formula; symmetry; case; method; E_f [eV atom⁻¹]
La₂O₅Zr; C2/c, No. 15; NM calculation; DFT-r2SCAN; -3.72